compound, symmetry, case, theory, result
PtPdNi6, "Pmm2, no. 25", -, r2SCAN meta-GGA, lattice parameter a 4.183 Å; cell parameter along the b axis 5.102 Å; lattice parameter c 4.440 Å; mass density 11.45 g/cm^3; mean nearest-neighbour (NN) spacing 2.494 Å; mean bond length at the Pd site for 12-fold coordination 2.570 Å
ScNi6Ge4, "P-6m2, no. 187", "bismuth dopant on a germanium site (9-fold site), 1 in every 12 substituted", r2SCAN meta-GGA, lattice parameter a 6.820 Å; lattice parameter c 3.675 Å; avg. dopant–NN distance (9 neighbors) 2.561 Å; atomic volume change ΔΩ/Ω0 3.171 %